Calculated properties

| formula | system | theory | remark | E_ads before reaction (negative = bound) [eV] | reaction energy ΔE, separated reactants → separated products [eV] | reaction energy to the adsorbed product state, referenced to the separated reactants, before desorption [eV] | E_des (product) [eV] |
|---|---|---|---|---|---|---|---|
| hydrogen-terminated Si(001)-2×1 surface, in-plane strain −1.5% (positive = tensile) | reaction BH3(g) + H* → BH2* + H2(g) (exchange with a surface group; the two bonds swap partners) at a surface Si atom, slab model with a 2.29 nm² lateral cell | HSE06-D3(BJ)//r2SCAN+rVV10 | not checked against measurements | -0.93 | -0.05 | -0.09 | 0.04 |